Computed values

With TASK, we obtain for YLuSb$_2$O$_8$ (C2) a reciprocal of the direction-averaged inverse hole effective mass of 3.421 m₀. Calculations on a neutral tantalum vacancy (VTa) (next to 4 As and 2 P) in Ta$_3$Nb$_3$AsP$_5$ (P1) (48-atom supercell, referenced to the pure elements) with DFT-HSE06 (remark: doubtful: it includes the strain energy of another functional's geometry) yield a formation enthalpy of 4.1 eV. Calculations on HgZn$_3$STe$_3$ (Amm2) with SevenNet-0 (machine-learned potential) (remark: without LO-TO splitting) yield a highest Γ-point phonon frequency of 226 cm-1. With mBEEF, we obtain for Cd substituting for Al in a sheet of MgAl2Se4 (1 in 8) (remark: doubtful) a work function Φ of 6.4 eV. With HSE03, we obtain for cobalt-site zinc (ZnCo) in SrY$_3$Co (R$\bar{3}$m) (1-in-7 replacement) a N(E) within ~0.4 eV of E$_F$ of 1.099 states/eV per atom. Calculations on hafnium-site zirconium (ZrHf) in Hf$_2$Co$_6$B (P4/mmm) (1-in-8 replacement) with PBEsol+DMFT yield a max. long-lived d moment (PM state) of 0.321 μ_B and a max. instantaneous d moment of 1.448 μ_B. Calculations on sodium-site strontium (SrNa) in NaLi$_2$CrO$_4$ (I$\bar{4}$2m) (1-in-4 replacement) with TASK yield a total spin moment per cell of 5 μ_B and a maximum atom-resolved spin moment of 1.351 μ_B. With DFT-r2SCAN, we obtain for the neutral indium self-interstitial (In$_\text{i}$) in ordered Ag$_3$In$_{0.5}$Al$_{0.5}$ (R$\bar{3}$) (calculated in a cell of 32 atoms) a N(E) within ~0.4 eV of E$_F$ of 0.267 states/eV per atom.